Calculated properties

ordered Sr0.5Ba0.5RuO3 (space group I-42m, No. 121) / GGA-PBE / magnetic moment: 0.37 μ_B/atom
AlFe2BiO6 (space group R3, No. 146) / revTPSS / magnetic moment: 0.00 μ_B/atom
SnFeSr2O6 (space group P4/mmm, No. 123) / LDA / magnetic moment: 0.35 μ_B/atom
PtVTi2 (space group Fm-3m, No. 225) / LDA (VWN) / magnetic moment: 0.00 μ_B/atom
AlFeBi2O6 (space group R3, No. 146), +2% uniaxial deformation along [0001] / PW91 / magnetic moment: 0.50 μ_B/atom
rutile manganese(IV) oxide / PW91 / magnetic moment: 0.00 μ_B/atom
Al2NiCo (space group P2/m, No. 10), biaxially strained by -1.5% in the (010) plane / GGA-PBE / magnetic moment: 0.16 μ_B/atom
TiHfBaEuO6 (space group F-43m, No. 216), -3% (001) biaxial strain, out-of-plane dimension fixed / r²SCAN / magnetic moment: 0.70 μ_B/atom